Simulation summary

InBNSb (P3m1) was studied in rev-vdW-DF2, where its density of states within about 0.4 eV of the Fermi energy equals 0.172 states/eV per atom.